AgScSi2O6 in C2/c, temperature: 300 by r2SCAN -> κ_lat along the highest-conductivity axis (T = 300 K, r²SCAN) 4.66 W m-1 K-1, isotope-pure κ_ph at T = 300 K, averaged over directions (BTE, r2SCAN) 3.30 W m-1 K-1, relative weight of four-phonon processes in the scattering of heat-conducting phonons at 300 K (r2SCAN Boltzmann transport) 15.2 %, cutoff MFP giving half of the total lattice thermal conductivity at 300 K by the BTE with the r2SCAN meta-GGA 4.2 nm, BTE-calculated LTC along the a axis at 300 K using r2SCAN 2.71 W m-1 K-1, BTE-calculated b-direction phonon thermal conductivity κ_ph at 300 K in r2SCAN 2.53 W m-1 K-1
TlLa2VMo2O12 in C2/c, temperature: 300 by r2SCAN -> κ_lat along the highest-conductivity axis (T = 300 K, r²SCAN) 1.29 W m-1 K-1, isotope-pure κ_ph at T = 300 K, averaged over directions (BTE, r2SCAN) 1.15 W m-1 K-1, relative weight of four-phonon processes in the scattering of heat-conducting phonons at 300 K (r2SCAN Boltzmann transport) 13.3 %, cutoff MFP giving half of the total lattice thermal conductivity at 300 K by the BTE with the r2SCAN meta-GGA 4.5 nm, BTE-calculated LTC along the a axis at 300 K using r2SCAN 1.26 W m-1 K-1, BTE-calculated b-direction phonon thermal conductivity κ_ph at 300 K in r2SCAN 1.03 W m-1 K-1
Ca2PbGe2SiO9 in P-1, temperature: 300 by r2SCAN -> κ_lat along the highest-conductivity axis (T = 300 K, r²SCAN) 2.09 W m-1 K-1, isotope-pure κ_ph at T = 300 K, averaged over directions (BTE, r2SCAN) 1.65 W m-1 K-1, relative weight of four-phonon processes in the scattering of heat-conducting phonons at 300 K (r2SCAN Boltzmann transport) 10.4 %, cutoff MFP giving half of the total lattice thermal conductivity at 300 K by the BTE with the r2SCAN meta-GGA 17.9 nm, BTE-calculated LTC along the a axis at 300 K using r2SCAN 1.56 W m-1 K-1, BTE-calculated b-direction phonon thermal conductivity κ_ph at 300 K in r2SCAN 1.45 W m-1 K-1